At the MACE-MPA-0 (machine-learned potential) level, Sr2HfRuO6 (I4/m) (-1% biaxial strain in the (100) plane) shows a strain energy of 2.215 meV/atom and an average in-plane normal stress (+ tensile, − compressive) of -2.700 GPa.
At the rigid-ion Morse (force field) level, t-ZrO2 (-2% (110) biaxial strain) (remark: doubtful) shows a strain energy of 21.56 meV/atom and an average in-plane normal stress (+ tensile, − compressive) of -16.22 GPa.